Computed values

[DFT (PBEsol)] RuCoNi2Al5 (space group Pmm2), at a pressure of 16 GPa: largest Ru–ligand distance in the first coordination shell = 2.783 angstrom, relative change in volume ΔV/V_0 = -9.509 %
[DFT (PBEsol)] A15 Nb3Pt, at a pressure of 4 GPa: mean density of states in a window of roughly ±0.2 eV centred on E_F = 1.183 states/eV per atom
[PBEsol+D3] Ga4N3As (space group Pmm2): calculated VBM–CBM gap = 0.00 eV
[DFT (PBEsol)] B5AlN6 (space group P3m1): polycrystalline shear modulus in the Voigt-Reuss-Hill approximation = 261.0 GPa, Young's modulus (Voigt–Reuss–Hill average) = 620.0 GPa, elastic stiffness c11 = 733.0 GPa, elastic stiffness c12 = 136.7 GPa, elastic stiffness c13 = 81.78 GPa
[MACE-MPA-0 (machine-learned potential)] RuPd2NiSi4 (space group Pm), uniaxial strain ∥ [100]: +1.2%: E(ε) − E(0) = 1.204 meV per atom, uniaxial normal stress (compression negative) = 2.294 GPa
[PET-MAD-S 1.6 (machine-learned potential)] ordered CdS0.25Se0.5Te0.25 (space group Pm): polycrystalline shear modulus in the Voigt-Reuss-Hill approximation = 13.61 GPa, Young's modulus (Voigt–Reuss–Hill average) = 37.21 GPa, Poisson's ratio (Hill) = 0.367, polycrystalline longitudinal sound velocity = 3.464 km s⁻¹, S-wave velocity of the polycrystalline material = 1.585 km s⁻¹, θ_D from elastic constants = 172.3 K
[DFT (r2SCAN)] AlBP2 (space group P3m1), +2% equibiaxial strain in (0001): volume per atom = 16.5 Å³/atom
[PBE+D3(BJ)] WMoSe2Te2 (space group Pm): volume per atom = 22.2 Å³/atom